Calculated properties

Within LDA (VWN), a 2D slab of NbSe₂ (niobium selenide) in P6₃/mmc (3-layer stack) is found to have an electronic density of states near the Fermi level (within about 0.2 eV) of 0.868 states/eV per atom. the wolframite-type MnWO₄ (001) surface (d_slab = 10.0 Å) was studied in DFT (PBE) (remark: doubtful: it includes the strain energy of another functional's geometry), where its γ_surf equals 0.85 J/m². Within DFT (r2SCAN), a (101̄0) slab of InAlAs₂ (indium aluminum arsenide) in P3̄m1 (d_slab = 13.3 Å) is found to have a γ_surf of 0.57 J/m². Ti₃AlO₆ (titanium aluminum oxide) in R3 was studied in SevenNet-0 (machine-learned potential), where its G_Hill equals 58.61 GPa, its VRH-averaged elastic modulus E equals 159.4 GPa, its highest Gamma-point phonon wavenumber of the calculated cell equals 589.3 cm-1 and its ΔE_mix vs. R3̄c Al₂O₃ and R3̄c Ti₂O₃ equals 43.58 meV atom⁻¹. Within HSE06@PBE, a 2D slab of Al₂Ga₂TeSeS₂ (remark: doubtful) is found to have an IP of 5.89 eV. Within PBE+D3(BJ), neutral V(Se) (6-fold site) in Sb₂Se₂Te in R3m (35 atoms per supercell) is found to have a computed max. energy gap near EF of 0.405 eV and a computed energy gap between occupied and unoccupied states of 0.405 eV. A sheet of In5GaSe3Te2S was studied in DFT (PBEsol) (remark: doubtful: the cell and its end members may not have kept one structure), where its enthalpy of mixing from the two-dimensional end members In₆Se₃Te₂S and Ga₆Se₃Te₂S of the same structure type equals 1.835 meV atom⁻¹. A slab model of the (110) surface of AlN (aluminum nitride) (approx. thickness 9 Å, Ga instead of the outermost Al) was studied in DFT (r2SCAN), where its conduction band minimum below the vacuum level equals 4.10 eV.